Calculated properties

When a Zr-for-Hf substitution paired with an O vacancy ($\mathrm{Zr_{Hf}}$–$\mathrm{V_{O}}$) in monoclinic HfO$_{2}$ (P2$_{1}$/c) (charge -1, spin 1/2, on the O site with 4 Hf at a mean 2.20 Å, about C1 symmetry, nucleus: Hf with 6 O at 2.08 to 2.21 Å, 3.27 Å from the atom with the most spin) is calculated with HSE (remark: hardly checked against measurements for such a metal; the orbital term is left out, and may be large; the isotropic part lacks core polarization), the isotropic hyperfine coupling constant of ¹⁷⁷Hf is -19.0 MHz and the ¹⁷⁷Hf dipolar HFC A$_{dip}$ (A∥ = A$_{iso}$ + 2A_dip) is 5.45 MHz.